{"compound": "a Si vacancy near the interface of SiO2 on Si0.75Ge0.25(001) strained to Si", "system": "0.6 Å into the Si0.75Ge0.25 from interface 2, at a site bonded to 2 O + 2 Si", "method": "r2SCAN", "remark": "one site in one model; includes a wider rearrangement of the stack; not converged with the cell's size; the same calculation in HSE06 missed its lab check", "effective correlation energy U (charge 0) [eV]": 1.54, "effective correlation energy U (charge -1) [eV]": -0.81}
{"compound": "one B atom on pristine 2D SiO2 (freestanding hexagonal bilayer)", "system": "at the transition state for permeation", "method": "r2SCAN+rVV10", "deformation energy of the sheet [eV]": 0.05, "net spin moment [μB]": 1}
{"compound": "anatase (titanium dioxide)", "system": "interstitial fluorine atom (F_{i})", "method": "r2SCAN with HSE06 band edges", "remark": "a lower state may be missing; a charge may not be stable; the carriers may be the host's own; the host's gap is unsure; the carriers probably lie mostly on the host's atoms; the guest may have taken a host atom's site", "transition level above valence band (+3/+2) [eV]": 0.24, "transition level below conduction band (+3/+2) [eV]": 3.39}
{"compound": "Si(110), with one H on each top Si atom, after adsorbing 0.8 HF per nm²", "system": "1.25 nm² cell", "method": "RPBE//r2SCAN+rVV10", "remark": "a rebuilt layer, which a real surface needn't reach; r2SCAN+rVV10 missed its lab check on level shifts", "shift of the vacuum level from the unmodified surface (against the potential deep in the slab) [eV]": 0.29}
{"compound": "CH(ad) → C(ad) + H(ad) on Ir(111) (CH precoverage: 7.8 nm⁻²)", "system": "simulation cell of 1.03 nm² in the surface plane", "method": "harmonic transition-state theory on rev-vdW-DF2", "remark": "this method missed its lab check on clean surfaces' barriers", "log10 of the forward rate constant in s⁻¹ (200 °C)": 0.7, "log10 of the forward rate constant in s⁻¹ (300 °C)": 3.0, "log10 of the forward rate constant in s⁻¹ (400 °C)": 4.5, "log10 of the backward rate constant in s⁻¹ (300 °C, per site at unit coverages)": 9.4}
{"compound": "C", "space_group": "Fd-3m", "system": "vacancy of C, net spin 1 μB at charge +1 and 0 μB at charge 0", "method": "HSE06", "remark": "the spin is unsure; may be a broken-symmetry spin state", "mass-weighted displacement ΔQ between the charge states (+1/0) [amu^½ Å]": 0.31, "largest displacement of an atom between the charge states (+1/0) [Å]": 0.03}
{"compound": "gaseous RhF4", "system": "name: rhodium tetrafluoride", "method": "ωB97M-V without VV10//ωB97X-D3(BJ)", "dipole moment [D]": 0.01}
{"compound": "tetragonal BaTiO3", "space_group": "P4mm", "system": "Mg on Ba's site", "method": "DD-RSH-CAM", "remark": "the perfect host is probably unstable at 0 K; the carriers may be the host's own; a charge may not be stable", "transition level above valence band (+4/+2) [eV]": 0.98, "transition level below conduction band (+4/+2) [eV]": 3.37, "transition level above valence band (+2/0) [eV]": 1.20, "transition level below conduction band (+2/0) [eV]": 3.14}
{"compound": "Ge(111) with one Cl bonded to every outermost Ge atom", "system": "etch step (*Ge)3GeCl + HCl(g) → (*Ge)2GeCl2 + *GeH (HCl breaking the Ge-Ge back bond), lateral cell area of 1.25 nm²", "method": "rev-vdW-DF2//r2SCAN+rVV10", "remark": "r2SCAN+rVV10 missed its lab check on barriers", "activation barrier (from the adsorbed state) [eV]": 2.41, "transition-state energy (relative to the separated reactants) [eV]": 2.27, "reverse barrier [eV]": 1.09, "overall barrier (largest rise from any state to a later one) [eV]": 2.41}
{"compound": "gas-phase electron-impact dissociative ionization RuCl + e⁻ → Cl⁺ + Ru + 2e⁻", "method": "r2SCAN-D4//ωB97X-D3(BJ)", "remark": "not checked against measurements; includes a large, rough spin-orbit shift; an atom's spin-orbit lowering may be too small", "thermochemical threshold energy at 0 K [eV]": 16.79}
{"compound": "In-Ga-Zn oxide (amorphous, 1:4:1 metal atomic ratio)", "system": "O atom (neighbours Ga at 1.87 Å (which has 4 O), Ga at 2.04 Å (6 O), In at 2.08 Å (5 O)), sample 2, generated by quenching, no defect introduced", "method": "LAK ΔSCF on r2SCAN geometries", "remark": "not checked against measurements; a learned potential made the glass", "core-level O 1s binding-energy shift (relative to its element's mean in the defect-free film) [eV]": -0.18}
{"compound": "indium gallium zinc oxide", "space_group": "R3m, No. 160", "system": "gallium-site tin (Sn_{Ga}), using elemental reference phases for the atomic chemical potentials", "method": "r2SCAN with HSE06 band edges", "remark": "not checked against measurements", "formation energy with Fermi level in mid gap [eV]": 0.50, "most stable charge with Fermi level in mid gap [e]": 1}
{"compound": "adsorbed H atom on Si-precovered Rh(211), Si precoverage 20.6 × 10¹⁴ cm⁻²", "system": "simulation cell of 1.07 nm² in the surface plane", "method": "rev-vdW-DF2", "remark": "the surface itself rearranges; the layer rearranges into a lower form than its reference", "net Bader charge on the adsorbate [e]": -0.61, "work function change on adsorption [eV]": -0.01, "highest harmonic wavenumber of the adsorbate [cm-1]": 2022}
{"compound": "In-Ga-Zn oxide (amorphous, 3:1:2 metal atomic ratio)", "system": "H atom (neighbours In at 1.77 Å (which has 4 O); nearest O at 2.59 and 2.68 Å) at an O vacancy holding one H (charge -1; as H on metal; the missing O was bonded to 2 In and 1 Ga; nearest metals In at 2.0 Å, In at 2.3 Å, Ga at 2.4 Å, Ga at 3.0 Å and Zn at 3.5 Å)", "method": "HSE06 on r2SCAN geometries", "remark": "such values missed their lab check, which had only other elements; a learned potential made the glass; metals trap two of the electrons, and in HSE06 such forms are almost never as stable as charge +1", "quadrupole coupling C_Q of ²H [MHz]": 0.057, "field-gradient asymmetry η": 0.22}
{"compound": "silicon carbide", "space_group": "P63mc, No. 186", "system": "4H structure, (0001)[1-100] shear strain applied, other strain components free to relax", "method": "r2SCAN", "volume change (at 21% shear strain) [%]": -0.5, "volume change (at 24.5% shear strain) [%]": -0.8, "volume change (at 28% shear strain) [%]": -1.1, "volume change (at 28.9% shear strain) [%]": -1.3, "volume change (at 29.3% shear strain) [%]": -1.4}
{"compound": "SiGe (F-43m) with P on 6.25% of the Ge sites (1.5×10²¹ cm⁻³)", "system": "ordered alloy, periodic array of neutral dopants, at the undoped r2SCAN lattice, no spin-orbit coupling", "method": "r2SCAN", "remark": "not checked against measurements", "Fermi level above the conduction band edge (undoped host with as many electrons in rigid bands) [eV]": 0.359, "density of states at the Fermi level (undoped host with as many electrons in rigid bands) [per eV per cm³]": 6.9e+21}
{"compound": "t-phase ZrO2 (P42/nmc) with 6.25% Ga (cation-site basis) and 1.56% compensating O vacancies (O-site basis)", "system": "in-plane cell vectors of the polar phase's (001) plane scaled by +1% biaxial strain, own orientation of lowest energy, one special quasi-random Zr30Ga2O63 cell", "method": "PBEsol", "remark": "not checked against measurements; the tetragonal cell is distorted, and is tetragonal only on average", "shortest edge of the pseudocubic cell [Å]": 5.091, "middle edge of the pseudocubic cell [Å]": 5.148, "longest edge of the pseudocubic cell [Å]": 5.300}
{"compound": "AlH2 adsorbed on Mo(110)", "method": "rev-vdW-DF2", "remark": "this method missed its lab check; some starts fell apart, so it may be short-lived", "formation energy (against Al(s) and H2(g)) [eV]": -1.35}
{"compound": "the reaction SiH3Cl* → SiH3* + Cl* on Si-terminated Mo3Si(110)", "method": "harmonic transition-state theory on r2SCAN+rVV10//rev-vdW-DF2", "remark": "the same calculation in rev-vdW-DF2 missed its lab check on barriers", "log10 of the forward rate constant in s⁻¹ (200 °C)": 10.2, "log10 of the forward rate constant in s⁻¹ (300 °C)": 10.6, "log10 of the forward rate constant in s⁻¹ (400 °C)": 10.9, "log10 of the backward rate constant in s⁻¹ (300 °C, per site at unit coverages)": 10.9, "log10 of the reaction probability per collision from the gas (300 °C)": 0.0}
{"compound": "gaseous SiFClI", "system": "name: chlorofluoroiodosilyl radical", "method": "ωB97M-V//ωB97X-D3(BJ)", "change in the cation's energy on relaxing from the neutral's geometry [eV]": -1.17, "change in the anion's energy on relaxing from the neutral's geometry [eV]": -1.00}
{"compound": "polar orthorhombic (Pca21) ZrO2 with Al on 6.25% of the cation sites, Gd on 6.25% of the cation sites and compensating vacancies on 3.12% of the O sites", "system": "stress-free, one quasi-random Zr28Al2Gd2O62 cell", "method": "HSE06 on r2SCAN+rVV10 geometries", "remark": "not checked against measurements; a more distorted form of the stress-free polar phase is lower; 4f levels left out", "calculated band gap (counting any defect levels) [eV]": 4.90}
{"compound": "reaction Ru(cyclo[C(CH2CH2)CHCHCHCH])(dmpd)* → Ru(dmpd)* + cyclo[C(CH2CH2)CHCHCHCH]* on Ru(10-11)", "system": "dmpd: 2,4-dimethylpentadienyl", "method": "harmonic transition-state theory on optB88-vdW//rev-vdW-DF2", "remark": "the same calculation in rev-vdW-DF2 missed its lab check on barriers", "log10 of the forward rate constant in s⁻¹ (200 °C)": 10.3, "log10 of the forward rate constant in s⁻¹ (300 °C)": 10.8, "log10 of the forward rate constant in s⁻¹ (400 °C)": 11.1, "log10 of the backward rate constant in s⁻¹ (300 °C, per site at unit coverages)": 8.3}
{"compound": "gaseous WI3⁻", "system": "quintet, anion of: tungsten triiodide", "method": "ωB97X-D3(BJ)", "Hirshfeld charge on the W atom [e]": 0.02, "least positive Hirshfeld charge on one I atom [e]": -0.35, "most positive Hirshfeld charge on one I atom [e]": -0.32, "Hirshfeld spin population on the W atom": 3.47, "lowest Hirshfeld spin population on one I atom": 0.15, "highest Hirshfeld spin population on one I atom": 0.19}
{"compound": "isolated Co atom on substrate-free 1T-SnS2 single layer with a cross-layer S vacancy pair on nearest-neighbour top and bottom sites", "method": "r2SCAN+rVV10", "remark": "this method missed its lab check", "binding energy (at its deepest site, against the free atom, positive if bound) [eV]": 4.48, "energy relative to the free atom (at the transition state for passing through) [eV]": -2.92, "energy relative to bulk Co (at its deepest site) [eV]": 0.42, "energy relative to bulk Co (at the transition state for passing through) [eV]": 1.98, "energy relative to an adatom on the pristine sheet (at its deepest site) [eV]": -0.50, "energy relative to an adatom on the pristine sheet (at the transition state for passing through) [eV]": 1.06}
{"compound": "gaseous Ir(allyl)(CO)2", "system": "name: (allyl)dicarbonyliridium", "method": "ωB97X-D3(BJ)", "zero-point energy [eV]": 2.406}
{"compound": "free-standing α-Al2O3(0001) slab (corundum, R-3c) with 8 cation layers", "system": "top and bottom surfaces each with 2 HF added per 20 Å², Miller indices of the 4.8 × 4.8 × 13.0 Å cell", "method": "one-shot HSE06 on r2SCAN+rVV10 orbitals and geometries", "remark": "not checked against measurements; sensitive to the arrangement of H; the k-mesh can miss a band edge", "ionisation energy (face with the higher vacuum level) [eV]": 8.16, "ionisation energy (face with the lower vacuum level) [eV]": 6.67}
{"compound": "the gas-phase dissociation AlCl(NCO)⁺ → Al(NCO)⁺ + Cl", "method": "ωB97M-V//ωB97X-D3(BJ)", "remark": "not checked against measurements", "dissociation energy at 0 K [eV]": 4.52}
{"compound": "one sodium atom on free-standing graphene with a six-atom hole (one ring) whose 6 rim atoms each carry one hydrogen atom", "method": "r2SCAN+rVV10", "remark": "not checked against measurements", "barrier to pass through the sheet from where it lands [eV]": 1.06}
{"compound": "nickel monosilicide", "space_group": "Pnma, No. 62", "system": "free-standing wire, 0.47 nm across and running along [001],, 8-atom Ni4Si4 repeat unit", "method": "r2SCAN", "remark": "magnetic here, unlike the bulk, perhaps spuriously", "mean change in bond length on relaxing from the ideal cut [%]": -4.0, "largest distance between nuclei across the wire [Å]": 3.4}
{"compound": "aqueous cleavage of the Si-Si bond of SiH(OSiH3)(SiH3)-SiH3 (a cluster model of silicon's native oxide) by HF", "system": "extra explicit waters: 3, etchant: 1 M, mechanism: associative", "method": "ωB97M-V/C-PCM//B3LYP-D4", "remark": "this method missed its lab check", "Gibbs energy barrier at 25 °C (largest rise from the reactants or any minimum reached first) [kJ/mol]": 99.0, "log10 of the Eyring rate per bond in s⁻¹ (25 °C, 1 mol/L of etchant)": -4.6}
{"compound": "an isolated pair of neutral Y and Ba atoms", "system": "lowest electronic state found, relative to the separate atoms", "method": "scalar-relativistic r2SCAN", "remark": "not checked against measurements", "interaction energy (2.4 Å apart) [eV]": 0.643, "interaction energy (2.6 Å apart) [eV]": -0.323, "interaction energy (2.8 Å apart) [eV]": -0.766}
{"compound": "perovskite modification of CaTiO3", "system": "pseudomorphic (001) layer, equibiaxial strain +1%, crystal symmetry P1", "method": "r2SCAN+rVV10", "remark": "not checked against measurements", "calculated band gap [eV]": 2.92}